{"formula": "HfVI6", "sg": "P-31m", "xc": "PET-OMat-S+D3(BJ) (machine-learned potential)", "remark": "not the ground state", "compression modulus [GPa]": 12}
{"formula": "Sc3Pb", "sg": "No. 194", "xc": "HSE", "compression modulus [GPa]": 67}
{"formula": "SrCa2SSe2", "sg": "No. 71", "xc": "GGA-PBEsol", "compression modulus [GPa]": 52}
{"formula": "Sr2CuGe", "sg": "No. 38", "xc": "GGA-PBEsol", "compression modulus [GPa]": 36}
{"formula": "Mn3FeNi2Al6", "sg": "No. 65", "xc": "MACE-MPA-0 (machine-learned potential)", "compression modulus [GPa]": 126}
{"formula": "Rh4Zn3Al", "sg": "No. 139", "xc": "HSE", "compression modulus [GPa]": 195}
{"formula": "Ti2MoNi", "sg": "No. 123", "xc": "GGA-PBEsol", "compression modulus [GPa]": 175}
{"formula": "Ba2ZrS2Te2", "sg": "I4/mmm", "xc": "GGA-PBEsol", "compression modulus [GPa]": 50}
{"formula": "Sc2InY3N6", "sg": "No. 164", "xc": "GGA-PBEsol", "compression modulus [GPa]": 184}
{"formula": "Mg4PdAu3Al2", "sg": "No. 5", "xc": "MACE-MPA-0 (machine-learned potential)", "compression modulus [GPa]": 81}
{"formula": "YNiZnSi2", "sg": "No. 119", "xc": "MACE-MPA-0 (machine-learned potential)", "compression modulus [GPa]": 116}
{"formula": "W2Mo2S7Se", "sg": "No. 156", "xc": "PET-OMAD-S+D3(BJ) (machine-learned potential)", "compression modulus [GPa]": 81}
{"formula": "SrOCl", "sg": "C2/m", "xc": "MACE-MPA-0+D3(BJ) (machine-learned potential)", "compression modulus [GPa]": 47}
{"formula": "Cu2Sn2AsBiSb2", "sg": "C2", "xc": "GGA-PBEsol", "compression modulus [GPa]": 44}
{"formula": "AgCu2PSe4", "sg": "No. 121", "xc": "PET-MAD-S 1.6 (machine-learned potential)", "compression modulus [GPa]": 61}
{"formula": "InAl2AsSb2", "sg": "P3m1", "xc": "GGA-PBEsol", "compression modulus [GPa]": 53}
{"formula": "Sc4Bi3Te", "sg": "Cmmm", "xc": "HSE", "compression modulus [GPa]": 66}
{"formula": "HfVSn", "sg": "No. 139", "xc": "PET-MAD-S 1.6 (machine-learned potential)", "compression modulus [GPa]": 119}
{"formula": "Rb2TiF4Cl2", "sg": "No. 12", "xc": "GGA-PBEsol", "compression modulus [GPa]": 17}
{"formula": "Sr3ZnO", "sg": "No. 221", "xc": "GGA-PBEsol", "compression modulus [GPa]": 38}
{"formula": "NbAgCo3Ni", "sg": "No. 160", "xc": "r²SCAN", "remark": "doubtful", "compression modulus [GPa]": 189}
{"formula": "Rb5AuI4", "sg": "No. 139", "xc": "GGA-PBEsol", "compression modulus [GPa]": 11}
{"formula": "Hf3SSe3Te2", "sg": "P3m1", "xc": "rVV10", "compression modulus [GPa]": 33}
{"formula": "CaAg4Sb2", "sg": "No. 166", "xc": "MACE-MPA-0 (machine-learned potential)", "compression modulus [GPa]": 49}